DFT results

Task: estimate the DFT-r2SCAN result for Au on Zn's site in wurtzite ZnO (P63mc) (charge +1, Au relaxed off the site).
Answer: gold–oxygen separation (2 closest O atoms neighbouring Au or its initial position) 2.01 Å and Au···O contact distance for the 3rd to 4th closest of the O atoms adjacent to Au or to its site before relaxation 2.35 Å

Q: What does HSE06 on r²SCAN geometries give for an O atom (bonded to 1 In and 2 Ga; 3.31 Å from the defect) at interstitial H (charge +1; as a hydroxyl; nearest metals Zn at 2.3 Å, Ga at 2.5 Å, In at 2.6 Å, In at 3.4 Å and In at 3.4 Å) in a-InGaZnO (In:Ga:Zn = 4:1:1) (remark: such values missed their lab check; a learned potential made the glass; includes a lasting rearrangement of the glass)?
A: The electric quadrupole coupling constant C_Q of the O-17 nucleus is 4.46 MHz.

Task: estimate the harmonic transition-state theory on optB88-vdW//rev-vdW-DF2 result for the reaction CH3CH2OH* → CH3CH2O* + H* on Ru(0001) precovered with 5.9 CH3 per nm² (1.02 nm² cell) (remark: the same calculation in rev-vdW-DF2 missed its lab check on clean surfaces' barriers; any barrier to entering the layer is left out).
Answer: log10 of the unblocked reaction probability per gas-surface encounter at 300 °C (no blocking by the layer) -2.2

Task: estimate the r²SCAN+rVV10//rev-vdW-DF2 result for the reaction SiH3N(CH3)2* → N(CH3)2* + SiH3* on Si-terminated C54-TiSi2(111) precovered with 3.9 (Cp) per nm² (cell cross-section 1.82 nm^2) (remark: the same calculation in rev-vdW-DF2 missed its lab check on clean surfaces' barriers; it may split as it lands; the layer has a lower arrangement that the search missed; the surface itself rearranges; the layer rearranges into a higher form than its reference, and a lower one may exist; getting through the layer probably has a higher barrier).
Answer: forward barrier Ea,fwd, referenced to the adsorbed reactant 1.12 eV

Task: estimate the HSE06 on r²SCAN geometries result for an O atom (neighbours Ga at 1.81 Å (which has 4 O), In at 2.17 Å (5 O), In at 2.21 Å (6 O); 3.6 Å from the defect) at an O vacancy with one H 4.1 Å away (charge 0; as H on metal; the missing O was bonded to 2 In, 1 Ga and 1 Zn; the metals nearest to the vacant site are In at 1.9 Å, In at 2.1 Å, Zn at 2.2 Å, Ga at 3.3 Å and Ga at 3.4 Å) in amorphous InGaZnO₄ (remark: not checked against measurements; a learned potential made the glass; it may ionize in a larger cell; this form is never the stable one in HSE06).
Answer: oxygen-17 isotropic hyperfine coupling (HFC) -63.2 MHz, principal value of A(¹⁷O) with the smallest magnitude -51.8 MHz, oxygen-17 principal hyperfine parameter A of intermediate magnitude -51.9 MHz and largest-magnitude principal value of the ¹⁷O hyperfine tensor -85.8 MHz

Task: estimate the rev-vdW-DF2 result for Rh(hfac)(CO)2 adsorbed on Rh(111) precovered with 2.5 CH3 per nm² (1.57 nm² cell, hfac: hexafluoroacetylacetonate) (remark: the search may have missed a lower arrangement of the layer).
Answer: shortest bond between an Rh atom of the adsorbate and an Rh atom of the surface 2.49 Å, nearest-neighbour C_ads–Rh_surf distance 1.97 Å, nearest-neighbour O_ads–Rh_surf distance 2.36 Å, max. Rh-C bond length (adsorbate) 2.02 Å, max. C-O bond length (adsorbate) 1.35 Å and max. Rh-O bond length (adsorbate) 2.15 Å

Task: estimate the RPBE//rev-vdW-DF2 result for the reaction 5 Ti(C6H6)2(g) + 3 Si2H6(g) → Ti5Si3(s) + 10 C6H6(g) + 3 H2(g) + 3 SiH4(g) (remark: this method missed its lab check, putting depositions too far uphill).
Answer: ΔE_elec of reaction -8.64 eV, thermodynamic driving force as ΔG of reaction at 200 °C, each gas at 1 bar -13.27 eV, thermodynamic driving force as ΔG of reaction at 300 °C, each gas at 1 bar -14.22 eV and thermodynamic driving force as ΔG of reaction at 400 °C, each gas at 1 bar -15.16 eV

Task: estimate the DFT-r2SCAN result for W on Hf's site next to a vacancy of O in monoclinic HfO2 (P21/c) (on the O site with 3 Hf neighbours at a mean 2.08 Å, net spin 2 μB at charge -2 and 1 μB at charge -3) (remark: the spin is unsure; the host also self-traps holes; such values missed their lab check).
Answer: full width at half maximum of the emission band at 0 K for hole capture at charge -3 0.44 eV